Crystal  Space group  System  Functional  Result
RuCo₃NiAg₃  #1  -  r2SCAN  net magnetic moment μ 1.04 μ_B/atom
LuMoO₄Cl  #2  (010) slab, 11.9 Å thick layer  HSE06  ionization potential (IP) 9.01 eV